Computed values

Formula & Symmetry & System & Method & Remark & Result \\
\hline
Ti3AuC & Pm-3m & Hf substituting for Ti, 1 in 21 & GGA-PBEsol & - & DOS near E_F (about ±0.4 eV) 0.678 states/eV per atom \\
ordered Al0.25In0.75P & Cmce & - & GGA-PBEsol & - & DOS near E_F (about ±0.4 eV) 0.298 states/eV per atom \\
NiPdSn4 & P21/c & - & r²SCAN & - & DOS near E_F (about ±0.4 eV) 0.347 states/eV per atom \\
N5O2Zr5 & C2/m & neutral missing Zr atom (next to 4 N and 2 O), supercell size: 36 atoms & r²SCAN & doubtful: the average over energy may be far from the value at the Fermi level itself, and can even change the other way & DOS near E_F (about ±0.4 eV) 0.146 states/eV per atom \\
Au3CoNi2Sn6 & C2/m & - & HSE & - & DOS near E_F (about ±0.4 eV) 0.348 states/eV per atom; VRH shear modulus G 45.44 GPa; polycrystalline Young's modulus (Hill) 120.1 GPa; Poisson's ratio (Hill) 0.321 \\
Cs3O4Os & I4/mmm & neutral missing Cs atom (4-fold site), supercell size: 32 atoms & HSE & - & DOS near E_F (about ±0.4 eV) 0.007 states/eV per atom; cell spin magnetic moment 3 μ_B; maximum spin magnetic moment on a single atom 0.425 μ_B \\
Ni3O4 & Cmmm & neutral Ni vacancy (site 2 of 2), 28-atom cell & TASK & - & DOS near E_F (about ±0.4 eV) 0.256 states/eV per atom; spin polarisation of the electronic states near the Fermi level 63.29 %; cell spin magnetic moment 12 μ_B; maximum spin magnetic moment on a single atom 1.578 μ_B \\
HfScZr6 & P-6m2 & neutral Hf-on-Zr antisite defect (site 2 of 2), supercell size: 24 atoms & GGA-PBEsol & - & DOS near E_F (about ±0.4 eV) 0.971 states/eV per atom \\
B3SnTa4 & P63/mmc & neutral missing B atom (site 1 of 2), supercell size: 48 atoms & TASK & - & DOS near E_F (about ±0.4 eV) 0.277 states/eV per atom \\
Nb6S8Sn & P-3 & substitutional I on the S site (6-fold site), sublattice concentration 1/16 & HSE & - & DOS near E_F (about ±0.4 eV) 0.190 states/eV per atom \\
AuInSn & Cm & neutral missing Au atom (site 1 of 4), supercell size: 36 atoms & optB88-vdW & - & DOS near E_F (about ±0.4 eV) 0.406 states/eV per atom \\
LaRh2NiGa4 & R-3m & neutral Ga vacancy (13-fold site), 32-atom cell & SG4 & - & DOS near E_F (about ±0.4 eV) 0.468 states/eV per atom \\
Ga3NbZr4 & I4/mcm & substitutional Ta on the Zr site, Ta doping level: 12.5% & r2SCAN+SOC & - & DOS near E_F (about ±0.4 eV) 0.847 states/eV per atom \\
GaNb4Ni & P4/mcc & neutral missing Ga atom, supercell size: 24 atoms & r²SCAN & - & DOS near E_F (about ±0.4 eV) 0.969 states/eV per atom \\
Heusler AlCo2Ta & - & substitutional Bi on the Ta site, sublattice concentration 1/8 & GGA-PBEsol & - & DOS near E_F (about ±0.4 eV) 0.675 states/eV per atom; spin polarisation of the electronic states near the Fermi level -12.70 %; cell spin magnetic moment 13.31 μ_B; maximum spin magnetic moment on a single atom 0.944 μ_B \\
CsCl-type CoSi & Pm-3m & substitutional Mn on the Co site, sublattice concentration 1/16 & GGA-PBEsol & - & DOS near E_F (about ±0.4 eV) 0.695 states/eV per atom; spin polarisation of the electronic states near the Fermi level -24.07 %; cell spin magnetic moment 6.044 μ_B; maximum spin magnetic moment on a single atom 0.629 μ_B \\
Ag5AuY6 & P2/m & substitutional La on the Y site (14-fold site), sublattice concentration 1/12 & r2SCAN-L & - & DOS near E_F (about ±0.4 eV) 0.791 states/eV per atom \\
MnFe9CoPt & P4mm & - & r2SCAN+rVV10 & - & DOS near E_F (about ±0.4 eV) 0.585 states/eV per atom; spin polarisation of the electronic states near the Fermi level -52.80 %; maximum spin magnetic moment on a single atom 3.343 μ_B \\
C11b Ge2Mo & - & - & rev-vdW-DF2 & - & DOS near E_F (about ±0.4 eV) 0.242 states/eV per atom \\
Hf2Nb2WC5 & R3m & B substituting for C (next to 3 Hf and 3 W), 1 in 20 & r2SCAN+D3(BJ)-ATM & - & DOS near E_F (about ±0.4 eV) 0.265 states/eV per atom \\
rhombohedral Sb & R-3m & Au substituting for Sb, 3.12% Au & HSE12s & - & DOS near E_F (about ±0.4 eV) 0.234 states/eV per atom \\
GaO4Zn3 & I-42m & neutral missing O atom, supercell size: 32 atoms & LDA & - & DOS near E_F (about ±0.4 eV) 0.094 states/eV per atom \\
FePd7 & Fmmm & substitutional Pt on the Pd site (next to 12 Pd), sublattice concentration 1/28 & WC & - & DOS near E_F (about ±0.4 eV) 1.118 states/eV per atom; spin polarisation of the electronic states near the Fermi level -19.58 %; cell spin magnetic moment 21.81 μ_B; maximum spin magnetic moment on a single atom 3.324 μ_B \\
La3Mg4Sc & P4/mmm & - & r²SCAN & - & DOS near E_F (about ±0.4 eV) 1.019 states/eV per atom \\